{"formula": "*MoO(OH) → *MoO2 + *H over Mo(111)", "xc": "rev-vdW-DF2", "TS O···H distance (bond cleavage) [Å]": 1.26, "imaginary frequency of the transition state (magnitude, rigid slab) [cm^-1]": 1431, "net Bader charge of the adsorbate at the transition state [e]": -1.17, "change in forward activation energy on including zero-point energy [eV]": -0.17}
{"formula": "the reaction OH* → H* + O* on Ru(0001) precovered with 5.9 I per nm²", "case": "1.02 nm² cell", "xc": "rev-vdW-DF2", "TS O···H distance (bond cleavage) [Å]": 1.30, "imaginary frequency of the transition state (magnitude, rigid slab) [cm^-1]": 1394, "net Bader charge of the adsorbate at the transition state [e]": -0.68, "change in forward activation energy on including zero-point energy [eV]": -0.16}
{"formula": "*CHOH → *HCO + *H over W(110)", "xc": "rev-vdW-DF2", "TS O···H distance (bond cleavage) [Å]": 1.30, "imaginary frequency of the transition state (magnitude, rigid slab) [cm^-1]": 1431, "net Bader charge of the adsorbate at the transition state [e]": -0.98, "change in forward activation energy on including zero-point energy [eV]": -0.17}